First-principles data

- the fifth intermediate in the aqueous cleavage of the Si-O bond of SiF3-OSi(OH)3 (a cluster model of SiO2) by OH⁻, 6 further explicit waters, etchant at 1 mol/L, associative path; at this point: adduct: ωB97M-V/SMD//B3LYP-D4 Si-O Wiberg bond order (bond to the leaving group) 0.26, intrinsic atomic orbital charge on the central Si 1.95 e, intrinsic atomic orbital charge on the leaving O -0.85 e
- first intermediate in the aqueous cleavage of the Si-O bond of SiF3-OAl(OH)3⁻ (a cluster model of a silicate of Al) by water, 3 further explicit waters, in pure water, associative path; at this point: adduct: ωB97M-V/SMD//B3LYP-D4 Si-O Wiberg bond order (bond to the leaving group) 0.81, intrinsic atomic orbital charge on the central Si 2.02 e, intrinsic atomic orbital charge on the leaving O -1.08 e
- intermediate for Si-O bond breaking in wet etching of SiO2 by aqueous OH⁻ (cluster model Si(OH)2F-OSiH3), 4 further explicit waters, etchant at 1 mol/L, associative path; at this point: adduct: ωB97M-V/SMD//B3LYP-D4 Si-O Wiberg bond order (bond to the leaving group) 0.53, intrinsic atomic orbital charge on the central Si 1.89 e, intrinsic atomic orbital charge on the leaving O -1.02 e
- intermediate in the aqueous cleavage of the Si-O bond of Si(OSiH3)(CH3)2-OSiH3 (a cluster model of a low-k organosilicate) by HF2⁻ with NH4⁺, 3 further explicit waters, etchant at 1 mol/L, its parts already together, associative path; at this point: adduct: ωB97M-V/SMD//B3LYP-D4 Si-O Wiberg bond order (bond to the leaving group) 0.42, intrinsic atomic orbital charge on the central Si 1.67 e, intrinsic atomic orbital charge on the leaving O -0.95 e, Si-F Wiberg bond order (new bond) 0.40
- the fourth transition state in the aqueous cleavage of the Si-O bond of SiF3-OSn(OH)3 (a cluster model of a silicate of Sn) by HF2⁻, 3 further explicit waters, etchant at 1 mol/L, associative path; at this point: 2 H transfers: ωB97M-V/SMD//B3LYP-D4 Si-O Wiberg bond order (bond to the leaving group) 0.43, intrinsic atomic orbital charge on the central Si 1.97 e, intrinsic atomic orbital charge on the leaving O -0.84 e
- SiF3-OSi(OH)3 cluster model of SiO2 at the second transition state of Si–O cleavage by F⁻(aq), 4 further explicit waters, etchant at 1 mol/L, associative path; at this point: Si-O forms: ωB97M-V/SMD//B3LYP-D4 Si-O Wiberg bond order (bond to the leaving group) 0.65, intrinsic atomic orbital charge on the central Si 2.02 e, intrinsic atomic orbital charge on the leaving O -1.04 e, Si-O Wiberg bond order (forming bond) 0.08
- second transition state in the aqueous cleavage of the Si-O bond of Si(OH)F2-OH by HF2⁻, 3 further explicit waters, etchant at 1 mol/L, associative path; at this point: 2 H transfers: ωB97M-V/SMD//B3LYP-D4 Si-O Wiberg bond order (bond to the leaving group) 0.74, intrinsic atomic orbital charge on the central Si 2.01 e, intrinsic atomic orbital charge on the leaving O -0.95 e
- second transition state in the aqueous cleavage of the Si-O bond of Si(CH3)F2-OSiH3 (a cluster model of a low-k organosilicate) by acid hydrolysis with H3O⁺, 3 further explicit waters, etchant at 1 mol/L, associative path; at this point: H transfer: ωB97M-V/SMD//B3LYP-D4 Si-O Wiberg bond order (bond to the leaving group) 0.46, intrinsic atomic orbital charge on the central Si 1.90 e, intrinsic atomic orbital charge on the leaving O -0.94 e
- second intermediate (Int2) for HF2⁻ attack on Si(OSiH3)(OH)2-OSiH3 (a cluster representing SiO2) leading to Si–O bond rupture in water, 6 further explicit waters, etchant at 1 mol/L, associative path; at this point: adduct: ωB97M-V/SMD//B3LYP-D4 Si-O Wiberg bond order (bond to the leaving group) 0.33, intrinsic atomic orbital charge on the central Si 1.91 e, intrinsic atomic orbital charge on the leaving O -0.86 e, Si-F Wiberg bond order (new bond) 0.53
- the intermediate in the aqueous cleavage of the Si-O bond of Si(OSiH3)3-OSiH3 (a cluster model of SiO2) by HF2⁻ with NH4⁺, 3 further explicit waters, etchant at 1 mol/L, its parts already together, associative path; at this point: adduct: ωB97M-V/SMD//B3LYP-D4 Si-O Wiberg bond order (bond to the leaving group) 0.52, intrinsic atomic orbital charge on the central Si 1.88 e, intrinsic atomic orbital charge on the leaving O -1.00 e, Si-F Wiberg bond order (new bond) 0.44
- fourth transition state in the aqueous cleavage of the Si-O bond of Si(OH)3-OH by water (helped by NH3), 3 further explicit waters, etchant at 1 mol/L, associative path; at this point: Si-O breaks: ωB97M-V/SMD//B3LYP-D4 Si-O Wiberg bond order (bond to the leaving group) 0.20, intrinsic atomic orbital charge on the central Si 1.91 e, intrinsic atomic orbital charge on the leaving O -0.78 e
- fourth intermediate in the aqueous cleavage of the Si-O bond of SiF3-OZr(OH)3 (a cluster model of a silicate of Zr) by HF, 3 further explicit waters, etchant at 1 mol/L, associative path; at this point: adduct: ωB97M-V/SMD//B3LYP-D4 Si-O Wiberg bond order (bond to the leaving group) 0.45, intrinsic atomic orbital charge on the central Si 1.97 e, intrinsic atomic orbital charge on the leaving O -0.82 e